Simulation summary

According to r2SCAN+rVV10//rev-vdW-DF2, the reaction Ru(C2H5)Cp(CO)2* → Ru(C2H5)(CO)2* + (Cp)* on Ru(0001) precovered with 5.0 O per nm² (A = 1.59 nm²) (remark: the same calculation in rev-vdW-DF2 missed its lab check on clean surfaces' barriers; the barrier may be too high, as the path starts above the reactants' lowest state; DFT didn't follow the whole path) has a forward barrier E_a,fwd, referenced to the adsorbed reactant of 1.10 eV and a TS energy vs. gas-phase reactant of -1.57 eV.